Computed values

Q: What does r2SCAN+rVV10 give for the reaction [C4H9S]* + HfI4 → I* + [C4H9S]HfI3 at a full inhibitor layer of butanethiol (bound by BuSH → C4H9S* + ½ H2; 6.1 per nm²) on clean Cu(111) (supercell area of 1.48 nm²) (remark: a surface atom is drawn up, over an unknown barrier; an inhibitor lifts off the surface, over an unknown barrier; includes a rearrangement of the surface)?
A: The Bader atomic charge of the Cu atom taking part in the reaction, at the transition state is 0.48 e, the Bader atomic charge of the S atom taking part in the reaction, at the transition state is -0.57 e, the Bader atomic charge of the Hf atom taking part in the reaction, at the transition state is 2.05 e and the Bader atomic charge of the I atom taking part in the reaction, at the transition state is -0.55 e.